Calculated properties

Task: estimate the r2SCAN meta-GGA result for ScPb2NbO6 in Amm2.
Answer: reciprocal of the direction-averaged inverse hole effective mass 0.622 mₑ